Computed values

Crystal, System, Theory, Remark, Result
non-crystalline InGaZnO4 formed by cooling at 3 kelvin per picosecond, "O atom (bonded to 1 In, 1 Ga and 1 Zn; to 1 Ga and 2 Zn without the defect; 3.86 Å from the defect) at interstitial H (charge +1; as a hydroxyl; nearest metals Ga at 2.4 Å, In at 2.6 Å, Zn at 2.7 Å, Zn at 2.7 Å and Ga at 2.9 Å)", LAK on r2SCAN geometries, such values missed their lab check; a learned potential made the glass, quadrupole coupling C_Q of ¹⁷O 5.07 MHz
amorphous phase of In-Ga-Zn-O with 10:1:1 cation stoichiometry, "O atom (bonded to 3 In and 1 Zn at 2.02 to 2.19 Å), non-defective cell, melt-quench realization 4", HSE06 on r2SCAN geometries, such values missed their lab check; a learned potential made the glass, quadrupole coupling C_Q of ¹⁷O -2.61 MHz
amorphous phase of In-Ga-Zn-O with 1:1:4 cation stoichiometry, "O atom (bonded to 1 Ga and 3 Zn; 3.29 Å from the defect) at an O vacancy (charge 0; the missing O was bonded to 1 In, 1 Ga and 1 Zn; nearest metals Ga at 1.4 Å, In at 1.8 Å, Zn at 2.5 Å, In at 3.5 Å and In at 3.5 Å)", LAK on r2SCAN geometries, such values missed their lab check; a learned potential made the glass, quadrupole coupling C_Q of ¹⁷O -2.17 MHz
amorphous In-Ga-Zn oxide (In:Ga:Zn = 1:4:1), "O atom (bonded to 2 In and 2 Ga; 2.92 Å from the defect) at interstitial H (charge -1; as a hydroxyl; nearest metals Ga at 2.6 Å, In at 2.7 Å, In at 2.8 Å, In at 2.9 Å and Zn at 2.9 Å)", HSE06 on r2SCAN geometries, "such values missed their lab check; a learned potential made the glass; metals trap two of the electrons, and in HSE06 such forms are almost never as stable as charge +1; includes a lasting rearrangement of the glass", quadrupole coupling C_Q of ¹⁷O -3.31 MHz
amorphous phase of In-Ga-Zn-O with 1:1:2 cation stoichiometry, "O atom (bonded to 2 In and 2 Zn; 3.34 Å from the defect) at interstitial H (charge +1; as a hydroxyl; nearest metals Zn at 2.6 Å, In at 2.6 Å, In at 2.8 Å, Zn at 2.8 Å and Ga at 3.0 Å)", LAK on r2SCAN geometries, "such values missed their lab check; a learned potential made the glass; the sign means little, as η is near 1", quadrupole coupling C_Q of ¹⁷O -3.47 MHz
amorphous InZnO_x (In/Zn = 1/3), "O atom (neighbours Zn at 1.99 Å (which has 4 O), Zn at 2.04 Å (5 O), Zn at 2.05 Å (5 O), In at 2.14 Å (5 O); 3.56 Å from the defect) at an O vacancy (charge 0; the missing O was bonded to 2 In and 2 Zn; nearest metals In at 1.7 Å, Zn at 2.3 Å, In at 2.5 Å, Zn at 2.6 Å and Zn at 3.1 Å)", LAK on r2SCAN geometries, such values missed their lab check; a learned potential made the glass; it may ionize in a larger cell; includes a lasting rearrangement of the glass, quadrupole coupling C_Q of ¹⁷O 1.83 MHz; field-gradient asymmetry η 0.51
amorphous InZnO_x (In/Zn = 1/2), "O atom (bonded to 2 In and 2 Zn at 1.99 to 2.23 Å) (the lower in coupling of 2 such), non-defective cell, melt-quench realization 1", HSE06 on r2SCAN geometries, such values missed their lab check; a learned potential made the glass, quadrupole coupling C_Q of ¹⁷O -2.13 MHz
amorphous phase of In-Ga-Zn-O with 1:3:2 cation stoichiometry, "O atom (bonded to 2 Ga and 1 Zn; 2.84 Å from the defect) at interstitial H (charge +1; as a hydroxyl; nearest metals Zn at 2.2 Å, Zn at 2.4 Å, Ga at 2.4 Å, Zn at 2.5 Å and Zn at 2.5 Å)", HSE06 on r2SCAN geometries, such values missed their lab check; a learned potential made the glass, quadrupole coupling C_Q of ¹⁷O 4.67 MHz
amorphous phase of In-Ga-Zn-O with 3:1:1 cation stoichiometry, "O atom (bonded to 3 In and 1 Ga; 3.30 Å from the defect) at an O vacancy (charge +2; the missing O was bonded to 2 In and 2 Zn; nearest metals In at 2.2 Å, In at 2.3 Å, Zn at 2.4 Å, Zn at 2.8 Å and Zn at 3.0 Å)", LAK on r2SCAN geometries, "such values missed their lab check; a learned potential made the glass; the sign means little, as η is near 1", quadrupole coupling C_Q of ¹⁷O 1.35 MHz
amorphous Ga-Zn oxide (Ga:Zn = 1:5), "O atom (bonded to 1 Ga and 3 Zn; 3.09 Å from the defect) at an O vacancy (charge +2; the missing O was bonded to 4 Zn; nearest metals Zn at 1.9 Å, Zn at 2.4 Å, Zn at 2.7 Å, Zn at 2.8 Å and Ga at 3.1 Å)", DFT (r2SCAN), such values missed their lab check; a learned potential made the glass; includes a lasting rearrangement of the glass, quadrupole coupling C_Q of ¹⁷O 2.02 MHz; field-gradient asymmetry η 0.39
amorphous form of In2O3, "O atom (bonded to 4 In; 3.02 Å from the defect) at an O vacancy (charge 0; the missing O was bonded to 3 In; nearest metals In at 1.5 Å, In at 1.8 Å, In at 3.0 Å, In at 3.6 Å and In at 3.7 Å)", HSE06 on r2SCAN geometries, such values missed their lab check; a learned potential made the glass, quadrupole coupling C_Q of ¹⁷O -2.72 MHz
amorphous GaZnO_x (Ga/Zn = 1/1), "O atom (of a hydroxyl; neighbours Ga at 1.91 Å (which has 5 O), Zn at 1.97 Å (3 O); H at 0.970 Å; 0.97 Å from the defect) at interstitial H (charge -1; as a hydroxyl; nearest metals Ga at 2.4 Å, Zn at 2.4 Å, Zn at 2.7 Å, Zn at 3.1 Å and Zn at 3.2 Å)", DFT (r2SCAN), "such values missed their lab check; a learned potential made the glass; metals trap two of the electrons, and in HSE06 such forms are almost never as stable as charge +1; includes a lasting rearrangement of the glass; the sign means little, as η is near 1", quadrupole coupling C_Q of ¹⁷O 7.00 MHz; field-gradient asymmetry η 0.86